When near-interface O vacancy in HfO₂/Si(001) (2.6 Å from the lower Si(001) interface (interface 2) into the amorphous HfO₂, bonded to 3 Hf atoms) is calculated with HSE06 (remark: one site in one model; this method missed its lab check), the Fermi-contact term A_iso for Hf-177, atom of highest spin density, q = +1 is 168.6 MHz. We ran HSE06+D3(BJ) on an O vacancy near the interface between amorphous HfO₂ and monolayer WS₂, HfO₂ on top (d = 1.1 Å from interface 1 into a-HfO₂, local coordination 2 × Hf) (remark: one site in one model; this method missed its lab check) and found that its Fermi-contact term A_iso for Hf-177, atom of highest spin density, q = +1 is 267.1 MHz.